DFT results

| formula | case | method | remark | core-level C 1s binding-energy shift (relative to C bonded to H, 2 C and Ir in gaseous Ir(MeCp)(chd), a mean over 8 such atoms) [eV] |
|---|---|---|---|---|
| α-cristobalite SiO2(101) with 4.9 single silanols per nm² | C atom (in a molecule with no bond to the surface; bonded to H, 2 C and Ir; one of 8 alike) of intact adsorbed (1,3-cyclohexadiene)(methylcyclopentadienyl)iridium, coverage 0.61 per nm² | PBEsol ΔSCF on r²SCAN+rVV10 geometries | not checked against measurements | 0.01 |